DFT results

Compound  Space group  Case  Method  Remark  Result
Ruddlesden-Popper strontium orthotitanate  No. 139  -  hybrid DFT (HSE06)  -  calculated smallest direct gap 3.744 eV; hole mass (harmonic mean over directions) 1.446 m_e
β-Zn2V2O7  C2/m  +1.8% shear strain between [010] and [100]  DFT (r2SCAN)  -  calculated band gap 2.31 eV
orthorhombic CoNb8  No. 69  at 4 GPa  DFT (r2SCAN)  -  volume 16.9 Å³ per atom
trigonal Ga2Pd4Mg3  No. 164  +1.2% biaxial strain in the (0001) plane  SOGGA  -  volume 15.3 Å³ per atom
Co7In  Fm-3m  at 2.5 GPa  DFT (PBEsol)  -  lattice constant a 7.133 Å; density 9.652 g/cm³; mean distance to the nearest neighbour 2.522 Å; shortest distance from In to its first shell of neighbours 2.522 Å; longest distance from In to its first shell of neighbours 2.522 Å; change in volume -1.199 %
tetragonal CoFe2LuC  No. 123  on the lattice of ScFe2CoC  DFT (PBEsol)  -  calculated band gap 0.00 eV
monoclinic Al2TiTa2W3  No. 6  -  EAM (force field)  without LO-TO splitting  highest zone-center phonon frequency 360 cm⁻¹
orthorhombic Bi3Sc4Te  No. 65  -  DFT-LDA  -  density of states within about 0.2 eV of the Fermi level 0.369 states/eV per atom
Hg2Mg3S4Se  I-4m2  -  DFT (PBEsol)  -  lowest optical phonon at the zone centre (negative if imaginary) 28.08 cm⁻¹
trigonal W3Se4Te2  No. 156  at 3 GPa  DFT-LDA  -  calculated band gap 0.76 eV
trigonal Mo2ZrSe2Te4  No. 156  -  rVV10  -  volume 27.0 Å³ per atom
monoclinic Cu4TlRbCl4I2  No. 6  -  PET-MAD-S 1.6 (machine-learned potential)  without LO-TO splitting  highest zone-center phonon frequency 239 cm⁻¹
trigonal ordered PtSe1.2Te0.8  No. 164  -  rVV10  -  density of states within about 0.4 eV of the Fermi level 0.395 states/eV per atom; shear modulus (Hill average) 30.78 GPa; Young's modulus (Hill average) 78.31 GPa; elastic constant C11 148.9 GPa; elastic constant C12 51.68 GPa; elastic constant C13 37.92 GPa
hexagonal vanadium-gallium  No. 194  -  PBEsol+DMFT  -  largest lasting moment of a d shell in the paramagnet 0.448 μB; largest instantaneous moment of a d shell 1.923 μB; mass enhancement of the quasiparticles 1.459
monoclinic PtNiFe8Mn4  No. 5  -  DFT (PBEsol)  doubtful  density of states within about 0.4 eV of the Fermi level 1.241 states/eV per atom; spin polarisation near the Fermi level 0.18 %; largest spin moment on one atom 1.735 μB
AuRh7  Fm-3m  -  DFT (PBEsol)  -  Poisson's ratio (Hill average) 0.288; longitudinal speed of sound in a polycrystal 5.789 km/s; transverse speed of sound in a polycrystal 3.160 km/s; elastic Debye temperature 436.1 K
Y2Sb  P4/nmm  -  DFT (PBEsol)  -  lowest optical phonon at the zone centre (negative if imaginary) 76.99 cm⁻¹
Ir5NiCu4  P3m1  -  HSEsol  -  density of states within about 0.2 eV of the Fermi level 0.677 states/eV per atom
cubic Cu3La3Sb4  No. 220  -0.75% biaxial strain in the (110) plane  hybrid DFT (HSE06)  -  calculated band gap 0.52 eV
orthorhombic Co2TaSc2  No. 65  -  r²SCAN+rVV10  -  formation energy -0.07 eV per atom
tetragonal Ga2Cr2Y  No. 139  -  DFT (r2SCAN)  -  net magnetic moment 0.00 μB per atom
orthorhombic SnIn2Te  No. 31  -  AM05  doubtful: it includes the strain energy of another functional's geometry  formation energy -0.09 eV per atom
rhombohedral Ag2F3  No. 167  started as R-3c  DFT (PBEsol)  -  formation energy -0.99 eV per atom
tetragonal Ir2PdPtFe6  No. 99  -  DFT-LDA  not the ground state  calculated band gap 0.00 eV